We ran HSE06 (partly with r2SCAN force constants) + T-matrix and Boltzmann transport on a vacancy on O's site in ZnInGaO4 (R3m) (ordered model, (1 Ga + 3 In)-coordinated O site, neutral, averaged over directions) (remark: the same calculation in r2SCAN missed its lab check; the real, disordered material conducts heat much less well; a lower structure may have been missed; this charge state may not be the stable one) and found that its threshold defect concentration (lowering the lattice thermal conductivity at 300 K by 10%) is 1.9e+19 cm⁻³ and its threshold defect concentration (lowering the lattice thermal conductivity at 300 K by 50%) is 4.5e+20 cm⁻³.
We ran HSE06 (partly with r2SCAN force constants) + T-matrix and Boltzmann transport on the B vacancy in c-boron nitride (charge -3, no free-carrier scattering) (remark: the same calculation in r2SCAN missed its lab check on dopants that give free carriers; the defect's scattering is probably a little low; a lower structure may have been missed; this charge state may not be the stable one) and found that its threshold defect concentration (lowering the lattice thermal conductivity at 300 K by 10%) is 8.7e+18 cm⁻³ and its threshold defect concentration (lowering the lattice thermal conductivity at 300 K by 50%) is 1.2e+20 cm⁻³.
We ran r2SCAN + T-matrix and Boltzmann transport on the Nb_Si defect in zinc-blende Ge0.5Si0.5 (ordered model, charge -1, 2 unpaired electrons, no free-carrier scattering) (remark: this method missed its lab check on dopants that give free carriers; leaves out scattering by the defect's spin or reorientation; the real, disordered material conducts heat much less well) and found that its threshold defect concentration (lowering the lattice thermal conductivity at 300 K by 10%) is 1.5e+18 cm⁻³ and its threshold defect concentration (lowering the lattice thermal conductivity at 300 K by 50%) is 3.1e+19 cm⁻³.
When the Si_Sn defect in tetragonal rutile tin(IV) oxide (neutral, averaged over directions) is calculated with HSE06 (partly with r2SCAN force constants) + T-matrix and Boltzmann transport (remark: the same calculation in r2SCAN missed its lab check), the threshold defect concentration (lowering the lattice thermal conductivity at 300 K by 10%) is 4.6e+19 cm⁻³ and the threshold defect concentration (lowering the lattice thermal conductivity at 300 K by 50%) is 6.7e+20 cm⁻³.
We ran r2SCAN + T-matrix and Boltzmann transport on the C_B defect in cubic boron monoarsenide (F-43m) (charge +1, no free-carrier scattering) (remark: this method missed its lab check on dopants that give free carriers) and found that its threshold defect concentration (lowering the lattice thermal conductivity at 300 K by 10%) is 8.1e+18 cm⁻³ and its threshold defect concentration (lowering the lattice thermal conductivity at 300 K by 50%) is 8.8e+19 cm⁻³.
When N on C's site in 4H-SiC (P63mc) (4H polytype, hexagonal (h) C site, charge +1, no free-carrier scattering, averaged over directions) is calculated with r2SCAN + T-matrix and Boltzmann transport (remark: this method missed its lab check on dopants that give free carriers; the defect's scattering is probably a little low), the threshold defect concentration (lowering the lattice thermal conductivity at 300 K by 10%) is 3.2e+20 cm⁻³.
When the Sb_Zr defect in m-zirconium(IV) oxide (charge +1, no free-carrier scattering, averaged over directions) is calculated with HSE06 (partly with r2SCAN force constants) + T-matrix and Boltzmann transport (remark: the same calculation in r2SCAN missed its lab check on dopants that give free carriers; the defect's scattering is probably a little low; the host's anharmonic force constants fit less well than usual), the threshold defect concentration (lowering the lattice thermal conductivity at 300 K by 10%) is 4.6e+19 cm⁻³ and the threshold defect concentration (lowering the lattice thermal conductivity at 300 K by 50%) is 8.5e+20 cm⁻³.
We ran HSE06 (partly with r2SCAN force constants) + T-matrix and Boltzmann transport on the P vacancy in zinc-blende indium monophosphide (charge +1, no free-carrier scattering) (remark: the same calculation in r2SCAN missed its lab check on dopants that give free carriers; the defect's scattering is probably a little low; a lower structure may have been missed; this charge state may not be the stable one) and found that its threshold defect concentration (lowering the lattice thermal conductivity at 300 K by 10%) is 4.6e+17 cm⁻³ and its threshold defect concentration (lowering the lattice thermal conductivity at 300 K by 50%) is 9.9e+18 cm⁻³.
We ran HSE06 (partly with r2SCAN force constants) + T-matrix and Boltzmann transport on Cl on As's site in zinc-blende GaAs (F-43m) (charge +2, no free-carrier scattering) (remark: the same calculation in r2SCAN missed its lab check on dopants that give free carriers; the defect's scattering is probably a little low; rough, as a distortion around the defect is nearly unstable) and found that its threshold defect concentration (lowering the lattice thermal conductivity at 300 K by 10%) is 2.9e+18 cm⁻³ and its threshold defect concentration (lowering the lattice thermal conductivity at 300 K by 50%) is 6.3e+19 cm⁻³.
When the Y_In defect in cubic diindium trioxide (C2-symmetric In site, neutral) is calculated with PBEsol (partly with r2SCAN force constants) + T-matrix and Boltzmann transport (remark: the same calculation in r2SCAN missed its lab check), the threshold defect concentration (lowering the lattice thermal conductivity at 300 K by 10%) is 9.9e+20 cm⁻³.
We ran HSE06 (partly with r2SCAN force constants) + T-matrix and Boltzmann transport on the N_i defect in diamond (carbon) (charge -1, no free-carrier scattering) (remark: the same calculation in r2SCAN missed its lab check on dopants that give free carriers; from a small supercell, whose images affect the defect strongly) and found that its threshold defect concentration (lowering the lattice thermal conductivity at 300 K by 10%) is 3e+18 cm⁻³ and its threshold defect concentration (lowering the lattice thermal conductivity at 300 K by 50%) is 4.6e+19 cm⁻³.
We ran r2SCAN + T-matrix and Boltzmann transport on the Sn_Ga defect in wurtzite gallium mononitride (charge +1, no free-carrier scattering, averaged over directions) (remark: this method missed its lab check on dopants that give free carriers; the defect's scattering is probably a little low) and found that its threshold defect concentration (lowering the lattice thermal conductivity at 300 K by 10%) is 1.7e+19 cm⁻³ and its threshold defect concentration (lowering the lattice thermal conductivity at 300 K by 50%) is 2.5e+20 cm⁻³.
We ran HSE06 (partly with r2SCAN force constants) + T-matrix and Boltzmann transport on the Se_As defect in B3 aluminium arsenide (charge +1, no free-carrier scattering) (remark: the same calculation in r2SCAN missed its lab check on dopants that give free carriers; the defect's scattering is probably a little low; the change in the bonds probably reaches beyond the atoms calculated) and found that its threshold defect concentration (lowering the lattice thermal conductivity at 300 K by 10%) is 7.8e+19 cm⁻³.
When the Zr_Ga defect in α-gallium sesquioxide (charge +1, no free-carrier scattering, averaged over directions) is calculated with HSE06 (partly with r2SCAN force constants) + T-matrix and Boltzmann transport (remark: the same calculation in r2SCAN missed its lab check on dopants that give free carriers; the defect's scattering is probably a little low), the threshold defect concentration (lowering the lattice thermal conductivity at 300 K by 10%) is 1.8e+20 cm⁻³.
When the Cr_Be defect in bromellite (beryllium monoxide) (charge -1, 5 unpaired electrons, no free-carrier scattering, averaged over directions) is calculated with HSE06 (partly with r2SCAN force constants) + T-matrix and Boltzmann transport (remark: the same calculation in r2SCAN missed its lab check on dopants that give free carriers; the defect's scattering is probably a little low; leaves out scattering by the defect's spin or reorientation), the threshold defect concentration (lowering the lattice thermal conductivity at 300 K by 10%) is 5.1e+18 cm⁻³ and the threshold defect concentration (lowering the lattice thermal conductivity at 300 K by 50%) is 6.5e+19 cm⁻³.
We ran PBEsol (partly with r2SCAN force constants) + T-matrix and Boltzmann transport on vanadium replacing aluminum in w-aluminium nitride (neutral, 2 unpaired electrons, averaged over directions) (remark: the same calculation in r2SCAN missed its lab check; leaves out scattering by the defect's spin or reorientation) and found that its threshold defect concentration (lowering the lattice thermal conductivity at 300 K by 10%) is 7.2e+18 cm⁻³ and its threshold defect concentration (lowering the lattice thermal conductivity at 300 K by 50%) is 1.3e+20 cm⁻³.
We ran r2SCAN + T-matrix and Boltzmann transport on Cl on O's site in MgO (Fm-3m) (charge +1, no free-carrier scattering) (remark: this method missed its lab check on dopants that give free carriers; the defect's scattering is probably a little low) and found that its threshold defect concentration (lowering the lattice thermal conductivity at 300 K by 10%) is 4e+19 cm⁻³ and its threshold defect concentration (lowering the lattice thermal conductivity at 300 K by 50%) is 8.5e+20 cm⁻³.
We ran HSE06 (partly with r2SCAN force constants) + T-matrix and Boltzmann transport on Se on Ge's site in diamond-cubic Ge (Fd-3m) (charge +1, 1 unpaired electron, no free-carrier scattering) (remark: the same calculation in r2SCAN missed its lab check on dopants that give free carriers; leaves out scattering by the defect's spin or reorientation; from a small supercell, whose images affect the defect strongly) and found that its threshold defect concentration (lowering the lattice thermal conductivity at 300 K by 10%) is 1.1e+19 cm⁻³ and its threshold defect concentration (lowering the lattice thermal conductivity at 300 K by 50%) is 1.7e+20 cm⁻³.
When the Sb_Si defect in β-trisilicon tetranitride (charge -1, Sb relaxed off the site, like an interstitial beside a vacancy, no free-carrier scattering, averaged over directions) is calculated with PBEsol (partly with r2SCAN force constants) + T-matrix and Boltzmann transport (remark: the same calculation in r2SCAN missed its lab check on dopants that give free carriers; the defect's scattering is probably a little low; this method makes the pure crystal's conductivity far too high; a defect's relative effect may be much too large), the threshold defect concentration (lowering the lattice thermal conductivity at 300 K by 10%) is 2.8e+18 cm⁻³ and the threshold defect concentration (lowering the lattice thermal conductivity at 300 K by 50%) is 4e+19 cm⁻³.
We ran r2SCAN + T-matrix and Boltzmann transport on the Fe_i defect in diamond cubic elemental silicon (charge +1, 3 unpaired electrons, no free-carrier scattering) (remark: this method missed its lab check on dopants that give free carriers; leaves out scattering by the defect's spin or reorientation; rough, as its electronic state depends on the k-points) and found that its threshold defect concentration (lowering the lattice thermal conductivity at 300 K by 10%) is 5.9e+18 cm⁻³ and its threshold defect concentration (lowering the lattice thermal conductivity at 300 K by 50%) is 1.1e+20 cm⁻³.
We ran r2SCAN + T-matrix and Boltzmann transport on the In_Al defect in alpha-aluminum(III) oxide (charge -2, In relaxed off the site, no free-carrier scattering, averaged over directions) (remark: this method missed its lab check on dopants that give free carriers; the defect's scattering is probably a little low; may not be converged in the phonon mesh) and found that its threshold defect concentration (lowering the lattice thermal conductivity at 300 K by 10%) is 1.3e+19 cm⁻³ and its threshold defect concentration (lowering the lattice thermal conductivity at 300 K by 50%) is 2.2e+20 cm⁻³.
When the B vacancy in c-boron monophosphide (charge -3, no free-carrier scattering) is calculated with r2SCAN + T-matrix and Boltzmann transport (remark: this method missed its lab check on dopants that give free carriers; a lower structure may have been missed; this charge state may not be the stable one), the threshold defect concentration (lowering the lattice thermal conductivity at 300 K by 10%) is 2.4e+18 cm⁻³ and the threshold defect concentration (lowering the lattice thermal conductivity at 300 K by 50%) is 4e+19 cm⁻³.
We ran r2SCAN + T-matrix and Boltzmann transport on a vacancy on As's site in zinc-blende InAs (F-43m) (charge +3, no free-carrier scattering) (remark: this method missed its lab check on dopants that give free carriers; the defect's scattering is probably a little low; the host's gap nearly or wholly closes in this functional; a lower structure may have been missed; this charge state may not be the stable one) and found that its threshold defect concentration (lowering the lattice thermal conductivity at 300 K by 10%) is 1.9e+18 cm⁻³ and its threshold defect concentration (lowering the lattice thermal conductivity at 300 K by 50%) is 3.3e+19 cm⁻³.
When the W_Ga defect in zinc-blende gallium monophosphide (F-43m) (charge -1, no free-carrier scattering) is calculated with HSE06 (partly with r2SCAN force constants) + T-matrix and Boltzmann transport (remark: the same calculation in r2SCAN missed its lab check on dopants that give free carriers; the defect's scattering is probably a little low; from a small supercell, whose images affect the defect strongly), the threshold defect concentration (lowering the lattice thermal conductivity at 300 K by 10%) is 2.7e+18 cm⁻³ and the threshold defect concentration (lowering the lattice thermal conductivity at 300 K by 50%) is 4.4e+19 cm⁻³.
When interstitial H in zinc-blende AlP (F-43m) (charge +1, no free-carrier scattering) is calculated with HSE06 (partly with r2SCAN force constants) + T-matrix and Boltzmann transport (remark: the same calculation in r2SCAN missed its lab check on dopants that give free carriers; the defect's scattering is probably a little low; rough, as an atom is too loosely held to be harmonic), the threshold defect concentration (lowering the lattice thermal conductivity at 300 K by 10%) is 2.9e+18 cm⁻³ and the threshold defect concentration (lowering the lattice thermal conductivity at 300 K by 50%) is 6e+19 cm⁻³.
When the Sn_Ga defect in zinc-blende gallium(III) antimonide (charge +1, no free-carrier scattering) is calculated with r2SCAN + T-matrix and Boltzmann transport (remark: this method missed its lab check on dopants that give free carriers; the defect's scattering is probably a little low), the threshold defect concentration (lowering the lattice thermal conductivity at 300 K by 10%) is 3.9e+19 cm⁻³ and the threshold defect concentration (lowering the lattice thermal conductivity at 300 K by 50%) is 6.2e+20 cm⁻³.
We ran HSE06 (partly with r2SCAN force constants) + T-matrix and Boltzmann transport on Hf on Ge's site in rutile GeO2 (P42/mnm) (neutral, averaged over directions) (remark: the same calculation in r2SCAN missed its lab check) and found that its threshold defect concentration (lowering the lattice thermal conductivity at 300 K by 10%) is 2e+19 cm⁻³ and its threshold defect concentration (lowering the lattice thermal conductivity at 300 K by 50%) is 3.6e+20 cm⁻³.